revPBE run on Nb2CuRu in P4/mmm finished: average DOS within approximately ±0.2 eV of the Fermi level = 0.799 states/eV per atom, average Fermi velocity = 3.318 10⁵ m/s
PET-OMAD-S (machine-learned potential) run on hcp yttrium, at 2 GPa finished: second-order elastic constant C44 = 21.87 GPa, Poisson's ratio (Voigt–Reuss–Hill average) = 0.274, longitudinal sound velocity vl (polycrystalline) = 3.756 km/s, speed of sound (shear waves, polycrystal) = 2.097 km/s, Debye temperature from elastic wave velocities = 224.3 K; vs lab value: Y (P63/mmc) at ambient pressure: Poisson's ratio = 0.24 (polycrystal, 298 K), longitudinal speed of sound = 4.38 km/s; Y (hexagonal, P63/mmc) at ambient pressure: C44 = 24.3 GPa (single crystal, 298 K); Y (α, P63/mmc) at ambient pressure: transverse speed of sound = 2420 m/s, or 2.42 km/s, Debye temperature = 244.4 K (calorimetric, at 0 K)
DFT (PBEsol) run on CuCl in F-43m, on the lattice of CuBr (remark: doubtful: the gap is so narrow that the bands may be inverted) finished: hole effective mass (harmonic mean over directions) = 0.619 m_e; vs lab value: unstrained CuCl (F-43m): hole mass = 2 m_e
DFT (PBEsol) run on CuAl in P-6m2 (remark: without LO-TO splitting) finished: top zone-centre optical mode = 317 1/cm